amorphous La2Hf2O7 with one added Ru atom, q = -1, average of the lowest-energy sites of the cells
functional: DFT-r2SCAN
remark: this method missed its lab check; a learned potential made the glass
separation of the ruthenium atom from its closest neighbor: 2.05 angstrom